PBEsol run on Cu₂V (112̄0) [No. 191], 8.3 Å film finished: work function φ = 5.07 eV
HSE06 run on FeSc₅ (100) [No. 12], 5.1 Å film finished: work function φ = 3.33 eV